DFT results

According to ωB97M-V//ωB97X-D3(BJ), the gas-phase dissociation WF5(SMe)⁻ → WF5 + SMe⁻ (remark: not checked against measurements; far from the other functionals) has an energy change on dissociation at 0 K of 3.61 eV.
According to transition-state theory with Eckart tunneling on r2SCAN-D4//ωB97X-D3(BJ), the gas-phase protolysis Rh(CH2CHCH2)3 + CH3OH → Rh(CH2CHCH2)2(CH3O) + CH3CHCH2 (remark: the same calculation in ωB97M-V missed its lab check on rates) has a base-10 logarithm of the limiting high-pressure rate constant k∞ in cm³ molecule⁻¹ s⁻¹ at 100 °C of -19.5, a base-10 logarithm of the limiting high-pressure rate constant k∞ in cm³ molecule⁻¹ s⁻¹ at 200 °C of -18.5, a base-10 logarithm of the limiting high-pressure rate constant k∞ in cm³ molecule⁻¹ s⁻¹ at 300 °C of -17.9 and a base-10 logarithm of the limiting high-pressure rate constant k∞ in cm³ molecule⁻¹ s⁻¹ at 400 °C of -17.4.
At the DFT (r2SCAN) level, F on O's site next to N on O's site in β-Ga2O3 (space group C2/m) (charge 0, on the O site with 3 Ga at 1.84 to 1.94 Å and the O site with 4 Ga at 1.87 to 2.07 Å) shows a Ga Bader charge (mean of 2 atoms, 1.6 Å from defect centre) of 1.93 e, an O Bader charge (mean of 2 atoms, 2.5 Å from defect centre) of -1.31 e, an O Bader charge (mean of 2 atoms, 2.6 Å from defect centre) of -1.30 e, a net atomic charge from Bader analysis for one Ga atom 2.6 Å from the center of the defect of 1.94 e, a net Bader charge of one gallium atom located 3.1 Å from the center of the defect, for the lower-valued of 2 kinds of site there of 1.83 e and a Bader charge on a single Ga atom at 3.1 Å from the defect centre, the higher of 2 distinct values there of 1.94 e.
At the r2SCAN + T-matrix and Boltzmann transport level, Ga on Al's site in α-Al2O3 (space group R-3c) (neutral, 1e20 defects/cm³, averaged over directions) (remark: this method missed its lab check) shows a κ_lat(200 K) of 59.1 W/(m K), a κ_lat(400 K) of 24.2 W/(m K) and a κ_lat(600 K) of 15.9 W/(m K).
According to DFT-PBEsol, perovskite BaTiO₃ with 2 Ba replaced by Ca in a supercell of 8 formula units (single quasirandom supercell with P4mm symmetry at zero stress) (remark: not checked against measurements) has an ω_min of the optical phonons at Γ (40-atom cell, nonanalytic term excluded) of 72 cm^-1 and a maximum optical phonon frequency at Γ (40-atom cell, LO–TO splitting neglected) of 793 cm^-1.
According to binary-encounter-Bethe (BEB) theory on Hartree-Fock orbitals with an ωB97M-V threshold, gaseous AsO2I (name: iododioxoarsenic) (remark: not checked against measurements) has an electron-impact ionization rate constant (Maxwellian EEDF, Te = 2 eV) of 1.6e-16 m³/s, an electron-impact ionization rate constant (Maxwellian EEDF, Te = 3 eV) of 1.6e-15 m³/s, an electron-impact ionization rate constant (Maxwellian EEDF, Te = 5 eV) of 1.2e-14 m³/s and an electron-impact ionization rate constant (Maxwellian EEDF, Te = 10 eV) of 6.4e-14 m³/s.
At the RPBE//rev-vdW-DF2 level, the reaction Al(N(CH3)2)2* + TiCpCl3* → Al(N(CH3)2)2Cl* + TiCpCl2* on Al-terminated Al3Ti(110) shows an Ea relative to separately adsorbed reactants of 0.74 eV.
According to RPBE//rev-vdW-DF2, the reaction RhCl(CO)2* → RhCl(CO)* + CO* on Si-terminated MnP-type RhSi(011) (axes b < a < c) (remark: this method puts whole depositions too far uphill) has a ΔE_rxn (species adsorbed separately) of 0.08 eV.